Sn4Se3Te (Cmmm), (010) plane strained biaxially by -2.4%
functional: PET-OMat-S (machine-learned potential)
cell volume per atom: 27.8 Å³/atom

NaHSe (P4/nmm)
functional: LC-ωPBE
theoretical minimum direct energy gap: 8.475 eV
median of the optical transition energies: 12.69 eV

MgTiCdGa (Pmmm), (010) plane strained biaxially by -1%
functional: vdW-DF2
cell volume per atom: 19.1 Å³/atom

PbSnS2 (P-1)
functional: BEEF-vdW
theoretical bandgap energy: 0.75 eV
measured: PbSnS2 (Pnma): optical gap = 1.05 eV

MnSi6 (Cmcm)
functional: TM
density of electronic states g(E) within roughly 0.4 eV on either side of the Fermi level: 0.384 states/eV per atom

C10H6F6N2O2 (P-1)
functional: DD-PBE0
theoretical bandgap energy: 5.70 eV

WAu3 (Pmmn), +1.5% axial strain along [010] at fixed cross-section
functional: HSE06
theoretical bandgap energy: 0.00 eV

Co6CuNi5 (Immm)
functional: MACE-MPA-0 (machine-learned potential)
incompressibility: 212 GPa